First-principles data

* Ag2GeTe3 (Cmc21): r2SCAN+rVV10 mean electron effective mass 0.11 electron masses
* orthorhombic BaLa2Ti3O10 (Cmcm): r2SCAN mean electron effective mass 0.73 electron masses
* monoclinic Tl2Sc2PaSe6 (C2/m): r2SCAN+rVV10 mean electron effective mass 3.30 electron masses
* orthorhombic CaFeB14 (Imma): r2SCAN mean electron effective mass 0.47 electron masses